Computed values

Crystal; Symmetry; Case; Method; Remark; Result
tetragonal AgCuAl₂S₄; I4̄2m, No. 121; (1 0 0) surface, 10.6 Å thick film; PET-MAD-S 1.6+D3(BJ) (machine-learned potential); -; surface energy per unit area 1.41 J m⁻²
monoclinic ScBiO₃; P2₁/c, No. 14; -; DFT-HSE06; -; calculated smallest valence-to-conduction band gap at the same k-point 4.048 eV
orthorhombic Zn₃TeSe₂; I2₁2₁2₁, No. 24; -; Stillinger-Weber (force field); -; compression modulus 86 GPa
tetragonal YAu₂Ga₂; I4/mmm, No. 139; Ga-site Zn, 1/10 substitution; DFT-HSE06; -; density of states N(E) averaged over approximately EF ± 0.4 eV 0.403 states/eV per atom
YPtPdIn; F-43m; -; DFT-r2SCAN; -; "cell parameter a 6.752 Å; D_calc 10.90 g/cc; average nearest-neighbour interatomic distance 2.924 Å; minimum interatomic distance 2.924 Å"
monoclinic CaAgGa₄; C2/m, No. 12; (1 1 0) surface, 15.3 Å thick film; DFT-HSE06; doubtful: it includes the strain energy of another functional's geometry; surface energy per unit area 0.69 J m⁻²
monoclinic Ti₂Pt₂S₅O₃; Cm, No. 8; -; DFT-PBEsol; -; cell volume per atom 15.2 Å³/atom
cubic Cs₂TlMnCl₆; Fm3̄m, No. 225; -; HSE12s; -; highest spin moment of any atom 4.398 μ_B
NbW2S5Te; -; neutral W vacancy (next to 4 S and 2 Te) in a sheet, 27-atom cell, from the pure elements; DFT-PBEsol; -; formation energy 4.50 eV
In2TeS; -; P substituting for S in a sheet, 1 in 9; r2SCAN+rVV10; doubtful; electron affinity 5.56 eV
monoclinic CuSnBiSe₃; P2₁/m, No. 11; neutral vacant Sn site, 24 atoms/cell; DFT-r2SCAN; doubtful; "net spin magnetisation per cell 0.336 μ_B; highest spin moment of any atom 0.054 μ_B"
orthorhombic ordered AgZn₂Al₀.₅Ga₀.₅Se₄; Amm2, No. 38; -; optPBE-vdW; -; cell volume per atom 24.9 Å³/atom
tetragonal Ir₃Co₅; I4/mmm, No. 139; -; PBEsol+DMFT; -; "max. long-lived d moment (PM state) 0.818 μ_B; max. d-shell μ_inst 1.657 μ_B"
cubic Mg₂Si; Fm3̄m, No. 225; Si-site S, 1/16 substitution; DFT-HSE06; doubtful: it includes the strain energy of another functional's geometry; substitution energy -0.73 eV
InGa5TeSe5; Cm; sheet, 1 layer; r2SCAN+D3(BJ); doubtful; electron affinity 3.71 eV
monoclinic Zr₈NO₃; C2/m, No. 12; neutral vacant O site (site 1 of 2), supercell size: 36 atoms, reference: pure elements; MACE-MPA-0 (machine-learned potential); -; formation energy 5.13 eV
monoclinic Hf₂Ta₃Ge₄; P2₁/c, No. 14; Ge-site Zn (next to 1 Ge, 4 Hf and 4 Ta), 1/16 substitution; DFT-r2SCAN; -; density of states N(E) averaged over approximately EF ± 0.4 eV 0.286 states/eV per atom
MnPd11; Immm; Cu substituting for Pd (site 2 of 5), 1 in 33; DFT-r2SCAN; not the ground state; "density of states N(E) averaged over approximately EF ± 0.4 eV 1.113 states/eV per atom; degree of spin polarisation around EF -20.13 %; net spin magnetisation per cell 23.23 μ_B; highest spin moment of any atom 4.266 μ_B"
TiNbAl6; C2/m; (010) surface, 5.7 Å film; DFT-r2SCAN; -; "average nearest-neighbour interatomic distance 2.684 Å; extent of the slab's atomic coordinates along the surface normal 3.881 Å; minimum interatomic distance 2.655 Å"
hexagonal Zn₂In₃; P6₃/mmc, No. 194; In-site Cd (10-fold site), 1/18 substitution; DFT-r2SCAN; -; substitution energy 0.16 eV
tetragonal ordered Ge₀.₂₅Si₀.₇₅; P4̄m2, No. 115; -; DFT-r2SCAN; -; "cell parameter a 3.888 Å; cell parameter along the c axis 16.46 Å"
orthorhombic ordered In₀.₂₅Al₀.₇₅As; I2₁2₁2₁, No. 24; neutral Li at an interstitial site, supercell size: 32 atoms, reference: pure elements; PBEsol+D3(BJ); doubtful: it includes the strain energy of another functional's geometry; formation energy 0.09 eV
C15 TaCr₂; -; Ta-site Au, 1/8 substitution; HSE12s; -; density of states N(E) averaged over approximately EF ± 0.4 eV 0.536 states/eV per atom
hexagonal Ti₂SnN; P6₃/mmc, No. 194; (112̄0) surface, 7.8 Å thick film; r2SCAN+SOC; doubtful: it includes the strain energy of another functional's geometry; surface energy per unit area 1.54 J m⁻²
LuOBr; -; Te substituting for Br in a sheet, 12.5% Te; DFT-r2SCAN; doubtful: the moment doesn't fit the electron count, so bands are partly filled on this k-mesh; "net spin magnetisation per cell 0.778 μ_B; highest spin moment of any atom 0.484 μ_B"
orthorhombic Li₃BiO₄; Fmmm, No. 69; -; DFT-PBEsol; doubtful: it relaxed to a cell whose proportions differ from the given one's by over 8%; 50th-percentile optical transition energy 5.079 eV
tetragonal LaNb₂Al₄; I4/mmm, No. 139; neutral vacant Nb site, supercell size: 28 atoms, reference: pure elements; DFT-r2SCAN; -; formation energy 2.40 eV
beta-Si₃N₄; -; Si-site Au, 1/18 substitution; DFT-HSE06; -; "cell parameter a 7.557 Å; cell parameter along the c axis 2.927 Å; ⟨d⟩ from the doped site to its 4 NNs 2.030 Å; relative variation of the volume per atom 1.728 %"
3R-NbS2; R3m; -; r2SCAN+D3(BJ); -; cell volume per atom 19.4 Å³/atom
trigonal ordered Mg₀.₂₅Cd₀.₇₅S₀.₂₅Te₀.₇₅; P3m1, No. 156; (112̄0) surface, 11.1 Å thick film; r2SCAN+D4+SOC; doubtful: it includes the strain energy of another functional's geometry; surface energy per unit area 0.28 J m⁻²
cubic Al₅S₈; F4̄3m, No. 216; (0 0 1) surface, 9.8 Å thick film; DFT-r2SCAN; -; calculated band-gap energy 0.00 eV
tetragonal AuAg₁₅In₄; P4/mmm, No. 123; neutral antisite Au on the In sublattice (site 1 of 2), supercell size: 40 atoms, reference: pure elements; DFT-PBEsol; -; formation energy 0.02 eV